DFT results

1. AgPd₃Se₆ (#146): r2SCAN meta-GGA formation energy -0.21 eV atom⁻¹